Simulation summary

When In2Al3N5 (R3m) (external pressure of 5 GPa) is calculated with evGW@r²SCAN, the theoretical band-gap energy is 2.5 eV.